Computed values

Calculations on the reaction MoO2(acac)2* + O* → MoO2(CH3C(O)CC(CH3)O)(acac)* + OH* on Mo(110) precovered with 9.1 O per nm² (1.75 nm² cell, acac: acetylacetonate) with rev-vdW-DF2 (remark: this method missed its lab check on clean surfaces' barriers; the clean surface's cell may differ in width) yield a transition-state destabilisation relative to the clean surface, both energies referenced to the gas (positive = less stable) of 1.86 eV.
Calculations on the gas-phase oxidative addition of HBr to Pt(CH3)2 to form PtH(CH3)2Br with PBE0-D3(BJ)//ωB97X-D3(BJ) (remark: the same calculation in ωB97M-V missed its lab check on transition metals' reaction enthalpies; the path may end in a higher isomer of the product) yield a reaction enthalpy ΔHr (298 K) of -117.3 kJ/mol.
With rev-vdW-DF2, we obtain for out-diffusion of sulfur at the (111) face of palladium (sulfur at 1.7 atoms/nm², resurfacing from the most favorable site at most 2.15 Å deep to the most favorable surface site) (remark: not checked against measurements; a host atom moved far off its site) an overall activation energy (no ZPE) of 0.41 eV, a ΔZPE‡ of -0.02 eV and a pre-exponential factor at 300 °C of 5.8e+12 s⁻¹.
With HSE06 on r2SCAN geometries, we obtain for an O atom (of a hydroxyl; neighbours Zn at 1.91 Å (which has 4 O), In at 2.29 Å (6 O); H at 0.974 Å; 0.97 Å from the defect) at an O vacancy holding two H (charge +2; as one H on metal and a hydroxyl; the missing O was bonded to 4 In; nearest metals In at 2.1 Å, In at 2.3 Å, In at 2.3 Å, In at 2.7 Å and Zn at 3.7 Å) in amorphous In-Zn oxide (In:Zn = 2:1) (remark: such values missed their lab check; a learned potential made the glass; the sign means little, as η is near 1) a ¹⁷O quadrupolar coupling constant C_Q of 5.81 MHz and an asymmetry ηQ of the quadrupole coupling tensor of 0.92.
With r2SCAN+rVV10, we obtain for a (001) superlattice of rock-salt MgO and ZnO (2 and 2 cation planes in turn, stress-free, space group P4/nmm, pseudocubic axes a ≤ b) (remark: this method missed its lab check) a soft-mode frequency (E ∥ a) of 321 1/cm, a soft-mode wavenumber along b of 321 1/cm, a soft TO mode frequency for E ∥ c of 253 1/cm, a soft-mode fraction of the ionic dielectric tensor component ε_ion,aa of 0.80, a Δε_soft/ε_ion along b of 0.80 and a proportion of the ionic dielectric response along c arising from the soft phonon of 0.34.
Calculations on a C atom (in C6H18N3Sn; bonded to 3 H and N; one of 6 alike) of reacted Sn(NMe2)4 (split into C6H18N3Sn (on Ni and Si) and C2H6N (on Si)) on clean NiSi(010) (Pnma setting, b the shortest axis) (adsorbed at an areal density of 0.44/nm²) with r2SCAN ΔSCF on r2SCAN+rVV10 geometries (remark: its lab check passed, but had no case like this; the thin slab distorts; the surface is metastable, as it has a lower form; other products may be lower) yield a C 1s core-level binding energy relative to EF (calibrated against one experimental peak) of 285.64 eV.
Calculations on a surface As atom (bonded to Ga and 2 In, and to Si of the adsorbate; 0.5 Å below the adsorbate-free surface's top heavy atom) beside reacted Si2Cl6 (split into Cl5Si2 (on As) and Cl (on Ga)) on clean In0.5Ga0.5As(110) (adsorbed at an areal density of 0.69/nm²) with HSE06 ΔSCF on r2SCAN+rVV10 geometries (remark: its lab check passed, but had no case like this; the alloy is an ordered stand-in; its calibration, in a metal, may not carry over; other products may be lower) yield an As 3d5/2 core ionization energy (relative to the vacuum level of the surface with no adsorbate, calibrated using one experimental peak) of 46.03 eV.
With DFT (PBEsol), we obtain for an SnS-type monolayer of PbSnSe2 (Sn and Se above, Pb and Se below) (polar distortion along the in-plane diagonal, lattice fully optimized) (remark: not checked against measurements) an energy difference ΔE relative to the polar phase of 0.06 meV per 4-atom cell.
With TASK on r2SCAN geometries, we obtain for Sb-doped ZnSe (F-43m, 6.9×10²⁰ cm⁻³, 3.12% of Se sites substituted) (periodic dopant array, charge state q = 0, cell fixed to the undoped r2SCAN lattice, local symmetry -43m, no SOC) (remark: not checked against measurements; another form is close in energy, and other methods may prefer it; its carriers are neither clearly free nor bound; the valence band edge is ill-defined) a computed majority-channel Sb p gap-level centroid, E − E_VBM of 0.14 eV, a computed bottom of the majority-spin Sb p level in the gap above the valence band edge of -0.06 eV, a computed top of the majority-spin Sb p impurity band in the band gap, measured from the valence band maximum of 0.31 eV, a majority-spin Sb p gap-state occupancy of 100 % and a Sb character of the majority-spin Sb p level in the band gap of 34 %.
Calculations on gaseous LaEt2(NH2) (name: amidodiethyllanthanum) with ωB97M-V//ωB97X-D3(BJ) yield a La 6s contribution to the orbital occupied by the extra electron at the optimized anion geometry of 41 %, a La 5d contribution to the orbital occupied by the extra electron at the optimized anion geometry of 22 %, a proportion of the added electron's orbital lying outside the occupied shells of the free atoms at the optimized anion geometry of 33 % and an RMS radius of the excess-electron orbital in the relaxed anion of 3.3 Å.
With r2SCAN+rVV10, we obtain for the reaction Cr(CO)6 → Cr(CO)5* + CO (neutral ligand's displacement) on low-cristobalite SiO2(101) with 4.9 single silanol groups per square nanometre (surface cell area 1.63 nm²) a d(Cr–O) at the TS (bond formed) of 2.95 Å, a d(Cr–C) at the TS (bond cleaved) of 3.01 Å and a lower bound on the imaginary frequency of the transition state of 97 1/cm.
Calculations on a magnesium atom occupying a boron lattice site paired with the hydrogen interstitial (Mg_B–H_i) in c-boron nitride (charge -1, spin 1/2, about C3v symmetry, nucleus: H with 3 B at 1.61 Å, 1 Mg at 1.67 Å and 3 N at 1.83 Å, part of the defect and with the most spin) with r2SCAN on HSE06 geometries (remark: this charge is never the stable one) yield a ¹H isotropic hyperfine coupling constant of 1332 MHz, a ¹H anisotropic hyperfine constant b (A∥ = a + 2b) of 1.76 MHz and a local spin population from Voronoi analysis of 0.499 electrons.
Calculations on the reaction RuCp(CO)* → Ru(CO)* + (Cp)* on Ru(10-15) with harmonic transition-state theory on rev-vdW-DF2 (remark: this method missed its lab check on barriers; an adsorbate's ring lies on the surface, and has nearly left its metal) yield a lg(k_fwd/s⁻¹) at 200 °C of 6.1, a lg(k_fwd/s⁻¹) at 300 °C of 7.4 and a lg(k_fwd/s⁻¹) at 400 °C of 8.3.
With PW6B95-D3(BJ)//ωB97X-D3(BJ), we obtain for the gas-phase protolysis Co(acac)2 + (CH3)3CNH2 → Co((CH3)3CNH)(acac) + Hacac (Hacac: acetylacetone (enol), acac: acetylacetonate) (remark: the same calculation in ωB97M-V missed its lab check on transition metals' reaction enthalpies) a reaction enthalpy ΔHr (298 K) of 147.3 kJ/mol.
Calculations on a mercury atom occupying an aluminum lattice site (Hg_Al) in wurtzite aluminium nitride (charge +1, spin 1, about Cs symmetry, nucleus: Al with 4 N at 1.88 to 1.90 Å, 1.9 Å from the atom with the most spin, mean of 2 alike) with DD-PBE0 on HSE06 geometries yield a ²⁷Al quadrupolar coupling constant of 4.81 MHz and a local spin population from Voronoi analysis of -0.002 electrons.
With transition-state theory on r2SCAN+rVV10, we obtain for the reaction Ge-H* + Si2Cl6 → Ge-Si(SiCl3)Cl2* + HCl (ligand exchange on a hydrogen-ended surface; SiCl3 = trichlorosilyl) on Ge(100)-(2×1), with one H on each dimer atom (1.28 nm² cell) (remark: not checked against measurements) a log10 of the reaction rate per free site in s⁻¹ from the gas at 1 Torr and 100 °C of -15.3, a log10 of the reaction rate per free site in s⁻¹ from the gas at 1 Torr and 200 °C of -11.9, a log10 of the reaction rate per free site in s⁻¹ from the gas at 1 Torr and 300 °C of -9.6, a log10 of the reaction rate per free site in s⁻¹ from the gas at 1 Torr and 400 °C of -8.0, a common logarithm of the rate constant in s⁻¹ for the adsorbed reactant to cross the barrier at 100 °C of -8.6 and a common logarithm of the rate constant in s⁻¹ for the adsorbed reactant to cross the barrier at 200 °C of -3.9.
Calculations on a Si atom (in Cl2Si; bonded to 2 Cl, and to 2 O of the surface) of the adsorbed product of the step O-H* + O-SiCl3* → (O)2SiCl2* + HCl (earlier: SiCl4 binds at O-H and loses Cl as HCl) on amorphous InGaZnO4 with a surface OH density of 6.9 nm⁻² (adsorbed at an areal density of 0.86/nm²) with HSE06 ΔSCF on r2SCAN+rVV10 geometries (remark: its lab check passed, but had no case like this; one small patch, and a learned potential made the glass; the surface is metastable, as it has a lower form; the product may have lower forms) yield a Si 2p3/2 core ionization energy (relative to the vacuum level of the surface with no adsorbate, calibrated using one experimental peak) of 107.55 eV.
With HSE06-D3//r2SCAN+rVV10, we obtain for InMe3 adsorbed on GaN(10-10), with one OH on each top Ga and one H on each top N (molecular adsorption, coverage 1.01 nm⁻²) (remark: not checked against measurements; at best metastable, as a reacted form is lower in r2SCAN+rVV10) a binding energy to the surface (negative if bound) of -1.07 eV.
With BEEF-vdW on rev-vdW-DF2 geometries, we obtain for an ordered monolayer of the amine C10H6F17N (R-NH2 → RNH2*, R = 1H,1H,2H,2H-perfluorodecyl) on bare WC(0001), ending in W (2.28 molecules per nm², 1 per cell) (remark: not checked against measurements) a reaction energy per molecule relative to the uncoated surface and gas-phase molecules (negative = favorable) of -1.75 eV and a surface work function prior to functionalisation of 5.09 eV.
With r2SCAN+rVV10//rev-vdW-DF2, we obtain for the Rh(CH2CHCH2)(CO)2* → Rh(CO)2* + CH2CHCH2* reaction on Si-precovered (12.6 Si/nm²), Si-terminated RhSi(011) of MnP type with axes b < a < c (1.58 nm² surface supercell) (remark: the same calculation in rev-vdW-DF2 missed its lab check on clean surfaces' barriers; an adsorbed state may be short-lived; the search may have missed a lower arrangement of the layer) a barrier height from the adsorbed reactant to the transition state of 0.33 eV.
With PBE0-D3(BJ)/SMD//B3LYP-D4, we obtain for HF-induced Si–H bond breaking in the SiGe model cluster SiH(GeH3)(OH)–H in water (associative pathway, 3 additional explicit waters, etchant concentration 1 mol/L) (remark: this method missed its lab check) an activation free energy at 25 °C (largest rise from the reactants or any earlier minimum) of 60.9 kJ/mol and a per-bond log10 TST rate (rate in s⁻¹) for 1 M etchant at T = 25 °C of 2.1.
With PBEsol ΔSCF on r2SCAN+rVV10 geometries, we obtain for an N atom (bonded to 2 C and Si, and to Al of the surface) of intact adsorbed SiH3(NMe2) on bare Al(111) (coverage 0.91 per nm²) (remark: its lab check passed, but had no case like this) a N 1s core-level binding energy relative to EF (calibrated against one experimental peak) of 400.28 eV.
Calculations on an O atom (bonded to 2 In and 1 Ga; 2.77 Å from the defect) at an O vacancy holding two H (charge 0; as two H on metals; the missing O was bonded to 2 In and 2 Ga; nearest metals Ga at 2.2 Å, Ga at 2.2 Å, In at 2.3 Å, In at 2.8 Å and In at 3.4 Å) in amorphous InGaO_x (In/Ga = 1/1) with r2SCAN meta-GGA (remark: such values missed their lab check; a learned potential made the glass; the sign means little, as η is near 1) yield a ¹⁷O quadrupolar coupling constant C_Q of -4.27 MHz and an asymmetry ηQ of the quadrupole coupling tensor of 0.98.
With LDA on r2SCAN+rVV10 geometries, we obtain for the Ir(111)/Pca2_1-Hf0.5Zr0.5O2(111)/Ir(111) junction in short circuit (6 cation planes thick, ordered alloy, fcc Ir strained to fit the film, abrupt single-domain model, polarization counted from cubic fluorite, with 1 O added for each outermost cation at its top interface, polarized toward the top interface) (remark: the same calculation in HSE06 missed its lab check) an n-type SBH (polarization away from the interface) of 1.85 eV, a conduction-band offset from the electrode Fermi level (P toward the interface) of 2.68 eV, a hole Schottky barrier height with polarization pointing away from the interface of 2.12 eV and a p-type SBH (polarization into the interface) of 1.29 eV.